monoclinic C₂H₆Zn [P2₁/c], 6 GPa by evGW@r²SCAN → theoretical Eg 6.4 eV
rhombohedral CuGaSi₂O₆ [R3], +2% equibiaxial strain in (0001) by TASK → theoretical Eg 1.1 eV
monoclinic C₁₈H₈N₄Te₂ [C2/m], +2% equibiaxial strain in (001) by HSE06+D3(BJ) → theoretical Eg 0.0 eV
orthorhombic Pt₃Ni₂CuAl₆ [Cmmm], -2.25% equibiaxial strain in (001) by AM05 → theoretical Eg 0.0 eV